compound & symmetry & system & experimental value & theory & remark & result \\
\hline
wolframite-type scandium orthotantalate & P2/c & Gd at the Sc position, sublattice concentration 1/4 & - & r²SCAN & - & net spin moment of the cell 7 μB; largest spin moment on one atom 6.744 μB \\
SrAu₂SnSe₄ & I222 & - & - & PET-OMat-S (machine-learned potential) & - & shear modulus (Hill average) 5.35 GPa; Young's modulus (Hill average) 14.85 GPa; Poisson's ratio (Hill average) 0.387; longitudinal speed of sound in a polycrystal 2.124 km/s; transverse speed of sound in a polycrystal 0.913 km/s; elastic Debye temperature 99.30 K \\
zinc-blende CdSe & F-43m & C substituting for Se, 1 in 16 & undoped CdSe (zincblende, F-43m): band gap 1.7 eV (300 K) & HSE & - & calculated widest gap near the Fermi level 1.105 eV; calculated gap between filled and empty levels 0.000 eV \\
Ca₂C₂At & C2/c & - & - & PET-MAD-S 1.6 (machine-learned potential) & - & volume 23 Å³/atom \\
Ru₅Co₇ & P-6m2 & Fe at the Co position (site 2 of 4), 4.76% Fe substitution & - & r²SCAN & - & density of states within about 0.4 eV of the Fermi level 0.991 states/eV per atom; spin polarisation near the Fermi level -27.95 %; net spin moment of the cell 37.29 μB; largest spin moment on one atom 3.007 μB \\
Ba₂Ag₄SnGe₃ & P-4m2 & neutral vacancy on the Ag sublattice (site 3 of 3), 40-atom supercell, referenced to the pure elements & - & HSE & doubtful: it includes the strain energy of another functional's geometry & formation energy 0.6 eV \\
(11-20)-oriented MgZn₃Se₃Te surface & R3m & 10.3 Å thin film & - & HISS+SOC & - & electron affinity 3.3 eV \\
Be₂SeTe & P-4m2 & S at the Se position, sublattice concentration 1/16 & - & LC-ωPBE & - & calculated widest gap near the Fermi level 6.884 eV; calculated gap between filled and empty levels 6.884 eV \\